Simulation summary

compound & symmetry & functional & result \\
\hline
FrCuNpTe3 & Cmcm, No. 63 & r²SCAN+rVV10 & NN Cu–Te separation 2.61 Å; NN Np–Te separation 3.01 Å; NN Fr–Te separation 3.85 Å \\
CeAlSi2 & P-3m1, No. 164 & r²SCAN & Si–Si nearest-neighbor distance 2.40 Å; NN Al–Si separation 2.49 Å; NN Ce–Si separation 3.09 Å \\
Pt7Ga3 & C2/m, No. 12 & r²SCAN & NN Pt–Ga separation 2.54 Å \\
La2ZnAl7 & P-4m2, No. 115 & r²SCAN & Al–Al nearest-neighbor distance 2.56 Å; NN Zn–Al separation 2.61 Å; NN La–Al separation 3.33 Å \\
AgGeSbO5 & C2/c, No. 15 & r²SCAN & NN Ge–O separation 1.76 Å; NN Sb–O separation 1.95 Å; NN Ag–O separation 2.35 Å \\
monoclinic LaPt2Ge2 & P21/c, No. 14 & r²SCAN & NN Pt–Ge separation 2.49 Å; NN La–Pt separation 3.19 Å \\
Ti4PdPt & P4/mmm, No. 123 & r²SCAN & NN Ti–Pt separation 2.72 Å; NN Ti–Pd separation 2.74 Å \\
C20H32Cl9In3P4 & P1 & r²SCAN+rVV10 & NN C–H separation 1.08 Å; C–C nearest-neighbor distance 1.39 Å; NN C–P separation 1.81 Å; NN In–Cl separation 2.37 Å \\
Nb9W & P21/m, No. 11 & r²SCAN & NN Nb–W separation 2.78 Å; Nb–Nb nearest-neighbor distance 2.82 Å \\
Pr2Re3Si5 & P4/mnc & r²SCAN & NN Re–Si separation 2.46 Å; NN Pr–Si separation 2.91 Å \\
NaEu(C2O4)(SO3)·3H2O & P-1 & r²SCAN+rVV10 & NN H–O separation 0.97 Å; NN C–O separation 1.25 Å; NN S–O separation 1.52 Å; NN Na–O separation 2.31 Å; NN Eu–O separation 2.36 Å \\
Cu2CrTi3(PO4)6 & R3, No. 146 & r²SCAN+U & NN P–O separation 1.50 Å; NN Ti–O separation 1.88 Å; NN Cr–O separation 1.93 Å; NN Cu–O separation 2.19 Å \\
Zr3Cu2Au & P4mm, No. 99 & r²SCAN & NN Cu–Au separation 2.74 Å; NN Zr–Cu separation 2.82 Å; NN Zr–Au separation 2.86 Å \\
Ca4RuZn & C2/c, No. 15 & r²SCAN & NN Ca–Ru separation 2.88 Å; NN Ca–Zn separation 3.16 Å \\
La2CoN & Immm, No. 71 & r²SCAN+rVV10 & NN Co–N separation 1.83 Å; NN La–N separation 2.52 Å \\
Sc2PdGa9 & P4/mmm, No. 123 & r²SCAN & Ga–Ga nearest-neighbor distance 2.76 Å; NN Pd–Ga separation 2.76 Å; NN Sc–Ga separation 2.86 Å \\